First-principles data

gaseous IrBr3, name: iridium tribromide / binary-encounter-Bethe (BEB) theory on Hartree-Fock orbitals with an ωB97M-V threshold (remark: not checked against measurements; Hartree-Fock's electronic state may differ from DFT's) / total electron impact ionisation cross-section at 10 eV: 0.0477 Å² / total electron impact ionisation cross-section at 12 eV: 0.439 Å² / total electron impact ionisation cross-section at 15 eV: 2.63 Å² / total electron impact ionisation cross-section at 20 eV: 6.65 Å² / total electron impact ionisation cross-section at 30 eV: 11.6 Å² / total electron impact ionisation cross-section at 50 eV: 15.3 Å²
gaseous Ni(OAc), name: (acetato)nickel / binary-encounter-Bethe (BEB) theory on Hartree-Fock orbitals with an ωB97M-V threshold (remark: not checked against measurements; Hartree-Fock's electronic state may differ from DFT's) / total electron impact ionisation cross-section at 10 eV: 0.0487 Å² / total electron impact ionisation cross-section at 12 eV: 0.180 Å² / total electron impact ionisation cross-section at 15 eV: 0.867 Å² / total electron impact ionisation cross-section at 20 eV: 2.62 Å² / total electron impact ionisation cross-section at 30 eV: 5.63 Å² / total electron impact ionisation cross-section at 50 eV: 8.68 Å²
gaseous MgI(OH), name: hydroxoiodomagnesium / binary-encounter-Bethe (BEB) theory on Hartree-Fock orbitals with an ωB97M-V threshold (remark: not checked against measurements) / total electron impact ionisation cross-section at 10 eV: 0.128 Å² / total electron impact ionisation cross-section at 12 eV: 1.14 Å² / total electron impact ionisation cross-section at 15 eV: 3.06 Å² / total electron impact ionisation cross-section at 20 eV: 5.51 Å² / total electron impact ionisation cross-section at 30 eV: 8.21 Å² / total electron impact ionisation cross-section at 50 eV: 9.77 Å²
gaseous SeCl(NMe2), name: chloro(dimethylamido)selenium / binary-encounter-Bethe (BEB) theory on Hartree-Fock orbitals with an ωB97M-V threshold (remark: not checked against measurements) / total electron impact ionisation cross-section at 10 eV: 0.285 Å² / total electron impact ionisation cross-section at 12 eV: 0.880 Å² / total electron impact ionisation cross-section at 15 eV: 2.37 Å² / total electron impact ionisation cross-section at 20 eV: 5.57 Å² / total electron impact ionisation cross-section at 30 eV: 10.1 Å² / total electron impact ionisation cross-section at 50 eV: 13.8 Å²
gaseous FeMe2, name: dimethyliron / binary-encounter-Bethe (BEB) theory on Hartree-Fock orbitals with an ωB97M-V threshold (remark: not checked against measurements; Hartree-Fock's electronic state may differ from DFT's) / total electron impact ionisation cross-section at 10 eV: 0.114 Å² / total electron impact ionisation cross-section at 12 eV: 0.524 Å² / total electron impact ionisation cross-section at 15 eV: 1.56 Å² / total electron impact ionisation cross-section at 20 eV: 3.82 Å² / total electron impact ionisation cross-section at 30 eV: 6.86 Å² / total electron impact ionisation cross-section at 50 eV: 9.24 Å²
gaseous FeI2(CO)2, name: dicarbonyldiiodoiron / binary-encounter-Bethe (BEB) theory on Hartree-Fock orbitals with an ωB97M-V threshold (remark: not checked against measurements; its ionization threshold is unsure; Hartree-Fock's electronic state may differ from DFT's; a ground state's spin is unsure) / total electron impact ionisation cross-section at 10 eV: 0.208 Å² / total electron impact ionisation cross-section at 12 eV: 2.10 Å² / total electron impact ionisation cross-section at 15 eV: 5.10 Å² / total electron impact ionisation cross-section at 20 eV: 8.77 Å² / total electron impact ionisation cross-section at 30 eV: 13.8 Å² / total electron impact ionisation cross-section at 50 eV: 17.3 Å²
gaseous SnMe(vinyl), name: methyl(vinyl)tin / binary-encounter-Bethe (BEB) theory on Hartree-Fock orbitals with an ωB97M-V threshold (remark: not checked against measurements) / total electron impact ionisation cross-section at 10 eV: 0.657 Å² / total electron impact ionisation cross-section at 12 eV: 1.73 Å² / total electron impact ionisation cross-section at 15 eV: 3.30 Å² / total electron impact ionisation cross-section at 20 eV: 6.18 Å² / total electron impact ionisation cross-section at 30 eV: 9.86 Å² / total electron impact ionisation cross-section at 50 eV: 12.3 Å²
gaseous NiF, name: nickel monofluoride / binary-encounter-Bethe (BEB) theory on Hartree-Fock orbitals with an ωB97M-V threshold (remark: not checked against measurements; Hartree-Fock's electronic state may differ from DFT's) / total electron impact ionisation cross-section at 10 eV: 0.0697 Å² / total electron impact ionisation cross-section at 12 eV: 0.288 Å² / total electron impact ionisation cross-section at 15 eV: 0.591 Å² / total electron impact ionisation cross-section at 20 eV: 1.30 Å² / total electron impact ionisation cross-section at 30 eV: 2.47 Å² / total electron impact ionisation cross-section at 50 eV: 3.55 Å²
gaseous SiCl3(acac), name: (acetylacetonato)trichlorosilane / binary-encounter-Bethe (BEB) theory on Hartree-Fock orbitals with an ωB97M-V threshold (remark: not checked against measurements) / total electron impact ionisation cross-section at 10 eV: 0.0179 Å² / total electron impact ionisation cross-section at 12 eV: 0.491 Å² / total electron impact ionisation cross-section at 15 eV: 2.71 Å² / total electron impact ionisation cross-section at 20 eV: 7.73 Å² / total electron impact ionisation cross-section at 30 eV: 15.6 Å² / total electron impact ionisation cross-section at 50 eV: 22.7 Å²
gaseous SnCl2(NH2), name: amidodichlorotin / binary-encounter-Bethe (BEB) theory on Hartree-Fock orbitals with an ωB97M-V threshold (remark: not checked against measurements) / total electron impact ionisation cross-section at 10 eV: 0.120 Å² / total electron impact ionisation cross-section at 12 eV: 0.384 Å² / total electron impact ionisation cross-section at 15 eV: 1.85 Å² / total electron impact ionisation cross-section at 20 eV: 4.84 Å² / total electron impact ionisation cross-section at 30 eV: 8.75 Å² / total electron impact ionisation cross-section at 50 eV: 11.8 Å²
gaseous Si(NMe2)(OEt), name: (dimethylamido)(ethoxo)silicon / binary-encounter-Bethe (BEB) theory on Hartree-Fock orbitals with an ωB97M-V threshold (remark: not checked against measurements) / total electron impact ionisation cross-section at 10 eV: 0.363 Å² / total electron impact ionisation cross-section at 12 eV: 1.08 Å² / total electron impact ionisation cross-section at 15 eV: 2.50 Å² / total electron impact ionisation cross-section at 20 eV: 6.08 Å² / total electron impact ionisation cross-section at 30 eV: 11.6 Å² / total electron impact ionisation cross-section at 50 eV: 16.4 Å²
gaseous NiF(dmap), name: (1-dimethylamino-2-propoxo)fluoronickel / binary-encounter-Bethe (BEB) theory on Hartree-Fock orbitals with an ωB97M-V threshold (remark: not checked against measurements; its ionization threshold is unsure; Hartree-Fock's electronic state may differ from DFT's) / total electron impact ionisation cross-section at 10 eV: 0.120 Å² / total electron impact ionisation cross-section at 12 eV: 0.418 Å² / total electron impact ionisation cross-section at 15 eV: 1.36 Å² / total electron impact ionisation cross-section at 20 eV: 4.64 Å² / total electron impact ionisation cross-section at 30 eV: 10.4 Å² / total electron impact ionisation cross-section at 50 eV: 16.2 Å²
gaseous GaMe2Et, name: ethyldimethylgallium / binary-encounter-Bethe (BEB) theory on Hartree-Fock orbitals with an ωB97M-V threshold (remark: not checked against measurements) / total electron impact ionisation cross-section at 10 eV: 0.136 Å² / total electron impact ionisation cross-section at 12 eV: 0.652 Å² / total electron impact ionisation cross-section at 15 eV: 1.84 Å² / total electron impact ionisation cross-section at 20 eV: 5.30 Å² / total electron impact ionisation cross-section at 30 eV: 10.1 Å² / total electron impact ionisation cross-section at 50 eV: 14.0 Å²
gaseous VOCl, name: chlorooxovanadium / binary-encounter-Bethe (BEB) theory on Hartree-Fock orbitals with an ωB97M-V threshold (remark: not checked against measurements; Hartree-Fock's electronic state may differ from DFT's) / total electron impact ionisation cross-section at 10 eV: 0.0281 Å² / total electron impact ionisation cross-section at 12 eV: 0.166 Å² / total electron impact ionisation cross-section at 15 eV: 1.07 Å² / total electron impact ionisation cross-section at 20 eV: 2.87 Å² / total electron impact ionisation cross-section at 30 eV: 5.19 Å² / total electron impact ionisation cross-section at 50 eV: 7.16 Å²
gaseous MnCl(CO)4, name: tetracarbonylchloromanganese / binary-encounter-Bethe (BEB) theory on Hartree-Fock orbitals with an ωB97M-V threshold (remark: not checked against measurements; its ionization threshold is unsure; Hartree-Fock's electronic state may differ from DFT's) / total electron impact ionisation cross-section at 10 eV: 0.128 Å² / total electron impact ionisation cross-section at 12 eV: 0.506 Å² / total electron impact ionisation cross-section at 15 eV: 1.59 Å² / total electron impact ionisation cross-section at 20 eV: 3.70 Å² / total electron impact ionisation cross-section at 30 eV: 8.53 Å² / total electron impact ionisation cross-section at 50 eV: 13.5 Å²
gaseous CdCl, name: cadmium monochloride / binary-encounter-Bethe (BEB) theory on Hartree-Fock orbitals with an ωB97M-V threshold (remark: not checked against measurements) / total electron impact ionisation cross-section at 10 eV: 0.201 Å² / total electron impact ionisation cross-section at 12 eV: 0.630 Å² / total electron impact ionisation cross-section at 15 eV: 1.90 Å² / total electron impact ionisation cross-section at 20 eV: 3.56 Å² / total electron impact ionisation cross-section at 30 eV: 5.74 Å² / total electron impact ionisation cross-section at 50 eV: 7.46 Å²
gaseous SiF(OH)2, name: fluorodihydroxosilicon / binary-encounter-Bethe (BEB) theory on Hartree-Fock orbitals with an ωB97M-V threshold (remark: not checked against measurements) / total electron impact ionisation cross-section at 10 eV: 0.106 Å² / total electron impact ionisation cross-section at 12 eV: 0.287 Å² / total electron impact ionisation cross-section at 15 eV: 0.538 Å² / total electron impact ionisation cross-section at 20 eV: 1.51 Å² / total electron impact ionisation cross-section at 30 eV: 3.64 Å² / total electron impact ionisation cross-section at 50 eV: 5.76 Å²
gaseous WO(NH2), name: amidooxotungsten / binary-encounter-Bethe (BEB) theory on Hartree-Fock orbitals with an ωB97M-V threshold (remark: not checked against measurements; Hartree-Fock's electronic state may differ from DFT's) / total electron impact ionisation cross-section at 10 eV: 0.222 Å² / total electron impact ionisation cross-section at 12 eV: 0.638 Å² / total electron impact ionisation cross-section at 15 eV: 1.64 Å² / total electron impact ionisation cross-section at 20 eV: 3.50 Å² / total electron impact ionisation cross-section at 30 eV: 6.04 Å² / total electron impact ionisation cross-section at 50 eV: 8.10 Å²
gaseous Me2NNH2, name: 1,1-dimethylhydrazine / binary-encounter-Bethe (BEB) theory on Hartree-Fock orbitals with an ωB97M-V threshold (remark: not checked against measurements) / total electron impact ionisation cross-section at 10 eV: 0.171 Å² / total electron impact ionisation cross-section at 12 eV: 0.531 Å² / total electron impact ionisation cross-section at 15 eV: 1.26 Å² / total electron impact ionisation cross-section at 20 eV: 3.24 Å² / total electron impact ionisation cross-section at 30 eV: 6.53 Å² / total electron impact ionisation cross-section at 50 eV: 9.48 Å²
gaseous IrO2I2, name: diiododioxoiridium / binary-encounter-Bethe (BEB) theory on Hartree-Fock orbitals with an ωB97M-V threshold (remark: not checked against measurements; its ionization threshold is unsure; Hartree-Fock's electronic state may differ from DFT's) / total electron impact ionisation cross-section at 10 eV: 0.0729 Å² / total electron impact ionisation cross-section at 12 eV: 1.08 Å² / total electron impact ionisation cross-section at 15 eV: 3.24 Å² / total electron impact ionisation cross-section at 20 eV: 6.80 Å² / total electron impact ionisation cross-section at 30 eV: 11.6 Å² / total electron impact ionisation cross-section at 50 eV: 15.3 Å²
gaseous HfCl(NMe2)3, name: chlorotris(dimethylamido)hafnium / binary-encounter-Bethe (BEB) theory on Hartree-Fock orbitals with an ωB97M-V threshold (remark: not checked against measurements; Hartree-Fock's electronic state may differ from DFT's) / total electron impact ionisation cross-section at 10 eV: 1.04 Å² / total electron impact ionisation cross-section at 12 eV: 2.18 Å² / total electron impact ionisation cross-section at 15 eV: 4.97 Å² / total electron impact ionisation cross-section at 20 eV: 11.4 Å² / total electron impact ionisation cross-section at 30 eV: 21.0 Å² / total electron impact ionisation cross-section at 50 eV: 29.0 Å²
gaseous MnH(CO)5, name: pentacarbonylhydridomanganese / binary-encounter-Bethe (BEB) theory on Hartree-Fock orbitals with an ωB97M-V threshold (remark: not checked against measurements; its ionization threshold is unsure; Hartree-Fock's electronic state may differ from DFT's) / total electron impact ionisation cross-section at 10 eV: 0.242 Å² / total electron impact ionisation cross-section at 12 eV: 0.685 Å² / total electron impact ionisation cross-section at 15 eV: 1.49 Å² / total electron impact ionisation cross-section at 20 eV: 3.37 Å² / total electron impact ionisation cross-section at 30 eV: 8.34 Å² / total electron impact ionisation cross-section at 50 eV: 13.5 Å²
gaseous BMe2(NMe2), name: (dimethylamino)dimethylborane / binary-encounter-Bethe (BEB) theory on Hartree-Fock orbitals with an ωB97M-V threshold (remark: not checked against measurements) / total electron impact ionisation cross-section at 10 eV: 0.154 Å² / total electron impact ionisation cross-section at 12 eV: 0.493 Å² / total electron impact ionisation cross-section at 15 eV: 1.54 Å² / total electron impact ionisation cross-section at 20 eV: 4.92 Å² / total electron impact ionisation cross-section at 30 eV: 10.0 Å² / total electron impact ionisation cross-section at 50 eV: 14.4 Å²
gaseous Pd(CO)3, name: tricarbonylpalladium / binary-encounter-Bethe (BEB) theory on Hartree-Fock orbitals with an ωB97M-V threshold (remark: not checked against measurements; Hartree-Fock's electronic state may differ from DFT's) / total electron impact ionisation cross-section at 10 eV: 0.187 Å² / total electron impact ionisation cross-section at 12 eV: 0.666 Å² / total electron impact ionisation cross-section at 15 eV: 1.69 Å² / total electron impact ionisation cross-section at 20 eV: 3.60 Å² / total electron impact ionisation cross-section at 30 eV: 7.58 Å² / total electron impact ionisation cross-section at 50 eV: 11.4 Å²